Computed values

When the reaction RuCp2 → Ru(C5H5)* + C5H5* (RuCp2 = bis(cyclopentadienyl)ruthenium) on hydroxylated (-111) surface of monoclinic HfO2 with terminal and bridging OH coverages of 2.3 and 2.3 nm⁻², respectively (1.31 nm² surface unit cell, gas-phase pressure of 10 Pa) is calculated with transition-state theory on optB88-vdW//r2SCAN+rVV10 (remark: r2SCAN+rVV10 missed its lab check on sticking probabilities; the adsorbed and transition states count from slightly different forms of the surface; the product can fall back, so it assumes a further step that takes 1 s; with estimated vibrations), the base-10 logarithm of the per-site net rate in s⁻¹ at 150 °C, assuming no competing reactions is -20.6, the base-10 logarithm of the per-site net rate in s⁻¹ at 250 °C, assuming no competing reactions is -19.2, the base-10 logarithm of the per-site net rate in s⁻¹ at 350 °C, assuming no competing reactions is -18.2 and the base-10 logarithm of the per-site net rate in s⁻¹ at 450 °C, assuming no competing reactions is -17.4.
We ran transition-state theory on r2SCAN+rVV10 on the reaction [C2H3O2]* + Hf(MeCp)2Me2 → Me* + [C2H3O2]Hf(MeCp)2Me* (Hf(MeCp)2Me2 = dimethylbis(methylcyclopentadienyl)hafnium) at a full inhibitor layer of acetic acid (bound by AcOH → C2H3O2* + ½ H2; 7.4 per nm²), less one molecule per cell, on bare W(110) surface (1.48 nm² surface unit cell, gas-phase pressure of 10 Pa) (remark: not checked against measurements; from a constrained structure, not a true saddle; its electronic state is in doubt; the final products' energy is unknown; with estimated vibrations) and found that its base-10 logarithm of the per-site net rate in s⁻¹ at 150 °C, assuming no competing reactions is -44.8, its base-10 logarithm of the per-site net rate in s⁻¹ at 250 °C, assuming no competing reactions is -36.8 and its base-10 logarithm of the per-site net rate in s⁻¹ at 350 °C, assuming no competing reactions is -31.4.